HfO2 (Pca21), Si on Hf's site next to Zr on Hf's site, charge -1, spin 1/2, about C1 symmetry, nucleus: Hf with 7 O at 2.11 to 2.25 Å, 3.28 Å from the atom with the most spin by r2SCAN on HSE06 geometries (remark: the electron may be partly the host's own; the isotropic part lacks core polarization) -> Hf-177 isotropic HFCC 10.4 MHz, ¹⁷⁷Hf dipolar HFC A_dip (A∥ = A_iso + 2A_dip) 0.72 MHz